First-principles data

r²SCAN+D4 run on BiLuO2Te (space group Cmcm) finished: formation energy = -2.07 eV per atom
HSE06 run on Mg5Po3Te2 (space group Cmc21) finished: calculated band gap = 2.44 eV
r²SCAN+rVV10 with independent particles and HSE06's gap, where absorption reaches 1 per μm run on Ag2KBS3 (space group Pmmn), gap: HSE06, wavelength: 589, thickness: 500 finished: photon energy at which absorption reaches 1 per μm = 2.48 eV
r²SCAN+rVV10 run on Au3K2RbSb2 (space group R-3m) finished: bulk modulus = 25 GPa